Computed values

| crystal | symmetry | case | functional | remark | result |
|---|---|---|---|---|---|
| InSbTe₄ | C2/m, No. 12 | - | PET-OMAD-S (machine-learned potential) | without LO-TO splitting | highest optical phonon frequency at Γ 157 1/cm |
| Cr₄GeC₂As (112̄0) | P6̄m2, No. 187 | 5.9-Å-thick slab | PET-OMat-S (machine-learned potential) | - | surface energy σ 1.94 J m⁻² |
| Ti₆PtTe₂ (101̄0) | P6̄2m, No. 189 | 18.7-Å-thick slab | r2SCAN meta-GGA | - | E_vac − EF 3.77 eV |
| TaW5Mo4 | P4/mmm | - | PET-OMAD-S (machine-learned potential) | - | C44 96.58 GPa; VRH Poisson's ratio 0.330; polycrystalline longitudinal sound velocity 5.095 km s⁻¹; aggregate shear-wave velocity VS 2.565 km s⁻¹; Debye characteristic temperature from elastic data 341.9 K |
| HfTa₃WC₅ (1 1 0) | I4mm, No. 107 | 8.9-Å-thick slab | rev-vdW-DF2 | doubtful: it includes the strain energy of another functional's geometry | surface energy σ 1.86 J m⁻² |
| cobalt phosphoselenide (CoPSe) | Pca2₁, No. 29 | (1 0 0) surface, 11.0-Å-thick slab | DFT-LDA | - | IP 5.28 eV |
| KAuCdS2 | P2/c | As substituting for S, 1 in 12 | DFT (PBEsol) | - | net μ_spin per cell 1 μ_B; maximum atom-resolved spin moment 0.262 μ_B |
| Fe₄Pt₂Pd₂Ni (1 0 0) | C2/m, No. 12 | 5.4-Å-thick slab | HSE06 hybrid DFT | - | DOS near EF (about ±0.2 eV) 0.402 states/eV per atom; spin polarisation near the Fermi level -41.91 %; maximum atom-resolved spin moment 3.537 μ_B |
| Ba₄Hf₃O₁₀ | I4/mmm, No. 139 | point defect Sr_Ba (9-fold site), on 1 of 8 sublattice sites | DFT (PBEsol) | - | calculated width of the largest electronic gap close to EF 3.556 eV; calculated energy of the lowest unoccupied state relative to the highest occupied state 3.556 eV |
| V₅Ge | Cmmm, No. 65 | - | optB88-vdW | - | DOS near EF (about ±0.2 eV) 0.966 states/eV per atom |
| BaAuZn₂Ge | I4mm, No. 107 | - | r2SCAN meta-GGA | - | DOS near EF (about ±0.4 eV) 0.359 states/eV per atom |
| LaCu₇O₁₂ | Im3̄, No. 204 | point defect Pt_Cu (6-fold site), on 1 of 14 sublattice sites | optPBE-vdW | doubtful: it includes the strain energy of another functional's geometry | energy of substitution -0.57 eV |
| Mg2Cd3Te5 | C2 | (100) surface, 10.2 Å film | HSE06 hybrid DFT | - | IP 5.73 eV |
| Fe₇Ni | R3̄m, No. 166 | neutral point defect V_Fe (site 3 of 4), 32-site supercell | DFT (PBEsol) | - | DOS near EF (about ±0.4 eV) 1.072 states/eV per atom; spin polarisation near the Fermi level -5.48 %; net μ_spin per cell 66.02 μ_B; maximum atom-resolved spin moment 2.526 μ_B |
| AuAg (0 0 1) | Pmma, No. 51 | 10.0-Å-thick slab | HSE06 hybrid DFT | - | E_vac − EF 4.81 eV |
| BaAuGa₂ | - | (112̄0) thin film, about 9 Å thick, orientation given in the ordered crystal's axes, with indium in place of the outermost gallium | DFT-LDA | - | E_vac − EF 3.41 eV |